Simulation summary

SnZrS$_{4}$, two-dimensional crystal by MS-B86bl → ionization potential (IP) 6.69 eV
Ru$_{5}$Mo$_{3}$ in P-6m2, No. 187 by WC → DOS near E$_{F}$ (about ±0.4 eV) 0.961 states/eV per atom
La6Rh2CoAu in R3, Pt substituting for Rh (next to 1 Au and 6 La), 1 in 8 by vdW-DF-C09 (remark: doubtful: it includes the strain energy of another functional's geometry) → substitution energy E$_{sub}$ -0.60 eV
VCsP$_{2}$S$_{7}$ in C2, No. 5 by GW (G0W0 from r²SCAN) → theoretical widest DOS gap near the Fermi level E$_{F}$ 1.777 eV, theoretical energy separation between the highest filled and lowest empty states 1.777 eV